At the r2SCAN level, molybdenum disilicide in I4/mmm, no. 139 (C11b crystal, stretched in the [001] direction, cell otherwise free to relax) (remark: not checked against measurements; approximate; only a few wavevectors were tested) shows a soft-phonon-limited theoretical strength (true stress) of 31.8 GPa and a tensile engineering strain at first instability of 9.9 %.
At the r2SCAN level, iridium in Fm-3m, no. 225 (tensile axis ∥ [210], all other σij = 0) (remark: not checked against measurements; approximate; only a few wavevectors were tested) shows a soft-phonon-limited theoretical strength (true stress) of 31.6 GPa and a tensile engineering strain at first instability of 8.4 %.
At the r2SCAN level, CoSi2 in Fm-3m (fluorite-type structure, under a constant hydrostatic pressure of 4 GPa, in shear on (001) along [110], other stresses relaxed, stress and strain counted from the hydrostatic state) (remark: not checked against measurements; approximate; only a few wavevectors were tested) shows a soft-phonon-limited theoretical strength (true stress) of 10.0 GPa and an engineering shear strain γ at first instability of 10.8 %.
According to r2SCAN, tantalum nitride in P-6m2, no. 187 (WC-type structure, in hydrostatic tension) (remark: not checked against measurements; approximate; only a few wavevectors were tested) has a soft-phonon-limited theoretical strength (true stress) of 55.4 GPa and an average nominal linear strain at the onset of instability of 10.2 %.
According to r2SCAN, TiN in Fm-3m (in uniaxial strain normal to (111), lateral lattice held) (remark: not checked against measurements; approximate; only a few wavevectors were tested) has a soft-phonon-limited theoretical strength (true stress) of 51.8 GPa and a tensile engineering strain at first instability of 12.0 %.
According to r2SCAN, magnesium oxide in Fm-3m, no. 225 (under (110)[1-10] shear, all other stress components relaxed) (remark: not checked against measurements; approximate; only a few wavevectors were tested) has a soft-phonon-limited theoretical strength (true stress) of 13.0 GPa and an engineering shear strain γ at first instability of 14.3 %.
According to r2SCAN, tungsten disilicide in I4/mmm, no. 139 (C11b crystal, shear plane (010), shear direction [100], cell otherwise free to relax) (remark: not checked against measurements; approximate; only a few wavevectors were tested) has a soft-phonon-limited theoretical strength (true stress) of 27.6 GPa and an engineering shear strain γ at first instability of 14.4 %.
According to r2SCAN, carbon in Fd-3m, no. 227 (under uniaxial strain perpendicular to (100), in-plane lattice parameters fixed) (remark: not checked against measurements; approximate; only a few wavevectors were tested) has a σ_true at first loss of stability (elastic instability) of 222.6 GPa and a tensile engineering strain at first instability of 31.7 %.
According to r2SCAN, aluminum in Fm-3m, no. 225 (under (111)[11-2] shear, all other stress components relaxed) (remark: not checked against measurements; approximate; only a few wavevectors were tested) has a soft-phonon-limited theoretical strength (true stress) of 3.93 GPa and an engineering shear strain γ at first instability of 15.3 %.
At the r2SCAN level, RuAl in Pm-3m (in compression along [110], other stresses relaxed) (remark: not checked against measurements; run without spin, though a magnetic state lies lower at the highest stress; approximate; only a few wavevectors were tested) shows a soft-phonon-limited theoretical strength (true stress) of 32.8 GPa and a compressive engineering strain at first instability of 10.1 %.
According to r2SCAN, copper in Fm-3m, no. 225 (tensile axis ∥ [111], all other σij = 0) (remark: not checked against measurements; approximate; only a few wavevectors were tested) has a σ_true at first loss of stability (elastic instability) of 19.1 GPa and a tensile engineering strain at first instability of 11.5 %.
At the r2SCAN level, silica in P3121, no. 152 (low-quartz structure, tension ∥ [2-1-10], all other σij = 0) (remark: not checked against measurements; approximate; only a few wavevectors were tested) shows a soft-phonon-limited theoretical strength (true stress) of 44.5 GPa and a tensile engineering strain at first instability of 32.5 %.